Task: estimate the PET-OMat-S (machine-learned potential) result for Sr2Ni4GeSi (P-3m1).
Answer: elastic constant C44 14.49 GPa, Poisson's ratio (Hill average) 0.317, longitudinal speed of sound in a polycrystal 4.552 km/s, transverse speed of sound in a polycrystal 2.355 km/s and elastic Debye temperature 294.4 K

Q: What does r²SCAN+SOC give for a Ca2PtPd(110) slab (Fm-3m) (9.7 Å film) (remark: doubtful)?
A: The density of states within about 0.2 eV of the Fermi level is 0.330 states/eV per atom.

Q: What does r²SCAN+SOC give for CaPt2GaSn (P4/nmm)?
A: The density of states within about 0.2 eV of the Fermi level is 0.537 states/eV per atom.

Task: estimate the PET-MAD-S 1.6 (machine-learned potential) result for PbCdSn2Se2S2 (C2/m).
Answer: volume 25.6 Å³ per atom